Calculated properties

MgCN₂ (space group Pnma) was studied in DFT-HSE06, where its calculated energy band gap equals 5.72 eV. Mg₄Au₄AlGa₃ (space group P4̄3m) was studied in SCAN, where its calculated energy band gap equals 0.00 eV. Within optB88-vdW, LaRu₂B₂ (space group Fddd) is found to have a calculated energy band gap of 0.00 eV. Within DFT-r2SCAN, BaCdCu2O4 (space group Cmmm) is found to have a calculated energy band gap of 0.00 eV. Within DFT-HSE06, wurtzite BeS (space group P6₃mc) ((112̄0) in-plane biaxial strain of +0.75%) is found to have a calculated energy band gap of 4.64 eV. In the lab, unstrained BeS (F-43m) shows a band gap of 5.5 eV. HfPd₂Cu (space group P4/mmm) was studied in HSE12s, where its calculated energy band gap equals 0.00 eV. Within EV93, TaNi6Sn (space group P4/mmm) (-2% biaxial strain in the (110) plane) is found to have a calculated energy band gap of 0.00 eV. Ga₅P₂As₂Sb (space group R3m) (+1% (101̄0) biaxial strain, out-of-plane dimension fixed) was studied in DFT-HSE06, where its calculated energy band gap equals 0.36 eV. HfSe₂Br₂ (space group P1̄) was studied in HSE06+D3(BJ), where its calculated energy band gap equals 2.20 eV. Within DFT-r2SCAN, Ba₂SrAs₂ (space group P3̄m1) ((0001) in-plane biaxial strain of -1.5%) is found to have a calculated energy band gap of 0.85 eV. Ge6SSeTe4 (space group P3m1) was studied in DFT (LDA), where its calculated energy band gap equals 0.39 eV. Within DFT-HSE06, chalcopyrite AgAlS2 (space group I-42d) is found to have a calculated energy band gap of 3.16 eV. Experimentally, it has a band gap of 3.13 eV (chalcopyrite).